DFT results

Crystal	Symmetry	Case	Method	Remark	Result	experiment
Pt-Zn compound Pt5Zn	P4/mmm	-	GGA-PBEsol	-	K0 257 GPa	-
cadmium lanthanum oxide (CdLa3O)	Pm-3m	ε = +2% along [110], all other strain components zero	HSE	-	calculated band-gap energy 0.00 eV	-
Ni-Al compound Ni2Al	Fd-3m	-	PBEsol+DMFT	-	largest lasting magnetic moment of any d shell in the paramagnetic regime 0.121 Bohr magnetons; largest instantaneous d-shell magnetic moment 1.012 Bohr magnetons; mass enhancement m*/m 1.461	-
B3GaP4	P3m1	-	LDA	-	near-Fermi-level density of states (DOS, window half-width ≈ 0.2 eV) 0.109 states/eV per atom	-
WNbS2Se2	P-6m2	on the lattice of WVS2Se2	r2SCAN+D3(BJ)	-	average nearest-neighbor distance 2.486 angstrom; average distance from the Nb site to its 6 nearest neighbors 2.553 angstrom	-
double perovskite ScBa2SbO6	-	-	LDA	-	wavenumber of the lowest-lying optical phonon at the Brillouin zone centre (negative if imaginary) 124.3 1/cm	-
MnP-type NiSi	-	ε = +2% along [100], all other strain components zero	HSE12	-	near-Fermi-level density of states (DOS, window half-width ≈ 0.2 eV) 0.190 states/eV per atom; strain energy 4.612 meV/atom; uniaxial stress (+ tensile, − compressive) 5.854 GPa	-
LuSbI6	C2	+2% biaxial strain parallel to (001)	SevenNet-0+D3(BJ) (machine-learned potential)	-	atomic volume 41.5 Å³ per atom	-
barium lead oxide (BaPb3O4)	I4mm	-	DD-RSH-CAM	-	calculated band-gap energy 3.33 eV	-
Ti-W compound Ti2W	I4/mmm	+3% biaxial strain parallel to (001)	r²SCAN	without LO-TO splitting	highest optical phonon frequency at Γ 288 1/cm	-
Ca-Hg-Ga compound Ca3Hg2Ga	P4/mmm	-	HSE	-	K0 38 GPa	-
lanthanum nitride (LaN)	P63/mmc	-	HSE	-	calculated direct gap Eg,dir 1.206 eV	-
strontium silver telluride (SrAg2Te2)	P-3m1	-	HSE12s	-	calculated band-gap energy 1.80 eV	-
gamma-GeTe	Pnma	-	LDA	doubtful: a label or description may not fit the structure that was computed	calculated band-gap energy 0.46 eV	GeTe (R3m): optical gap 0.8 eV (crystalline, approximate absorption edge, probably Burstein-shifted above the true gap)
Hf-Sn compound Hf2Sn	P63/mmc	-	PET-OMat-S (machine-learned potential)	without LO-TO splitting	highest optical phonon frequency at Γ 179 1/cm	-
ordered ZnSe0.5S0.25Te0.25	Pm	-	PBE0	-	calculated band-gap energy 2.33 eV	-
Ag2GeSeTe2	Cmc21	-	r²SCAN	-	atomic volume 29.4 Å³ per atom	-
rubidium iridium sulfide (RbIrS2)	R-3m	-	LDA+SOC	-	calculated direct gap Eg,dir 1.177 eV	-
YClIBr	C2	-	mBEEF	doubtful: it includes the strain energy of another functional's geometry	heat of formation -2.21 eV/atom	-
Mg3CdTeS3	R3m	-1% uniaxial strain along [11-20]	r²SCAN	-	mean lateral strain ε_lat 0.339 %	-
Y-Ni-Al compound Y2Ni2Al	Immm	at the lattice parameters of Er2Ni2Al	SevenNet-l3i5 (machine-learned potential)	-	wavenumber of the lowest-lying optical phonon at the Brillouin zone centre (negative if imaginary) 116.0 1/cm	-
ordered GaAs0.25P0.25Sb0.5	I-4	+0.5% [100] uniaxial strain	B3LYP	-	wavenumber of the lowest-lying optical phonon at the Brillouin zone centre (negative if imaginary) 75.18 1/cm	-
MgCdHg3Te5	R3m	-	PET-OMat-S (machine-learned potential)	-	polycrystalline shear modulus in the Voigt-Reuss-Hill approximation 13.62 GPa; VRH Young's modulus 35.89 GPa; C11 55.41 GPa; C12 24.14 GPa; C13 19.53 GPa; C33 58.27 GPa	-
NaBHfO4	I-4	-	MACE-MPA-0 (machine-learned potential)	-	wavenumber of the lowest-lying optical phonon at the Brillouin zone centre (negative if imaginary) 124.6 1/cm	-